YLuCl6 (C2) / r2SCAN (remark: doubtful: it includes the strain energy of another functional's geometry) / energy relative to the composition-weighted average of YCl3 and LuCl3 in their C2/m forms 0.163 meV atom⁻¹